Simulation summary

According to GGA-PBEsol, LiAgF4 (001) (P2_1/c) (film thickness 12.1 Å) has an electron affinity of 7.77 eV. According to r²SCAN+rVV10, a two-dimensional crystal of GeBiSbSe4 (R3m) (layer count 1) (remark: doubtful) has an electron affinity of 4.85 eV. According to rSCAN, a (11-20) thin film of InGaN2 (ca. 8 Å thick, in the ordered crystal's own setting) has an electron affinity of 4.61 eV. At the HSE06 level, titania-II (001) (film thickness 9.8 Å) shows an electron affinity of 3.94 eV. In experiments on TiO2 (rutile, P42/mnm), the electron affinity is 3.9 eV (approximate).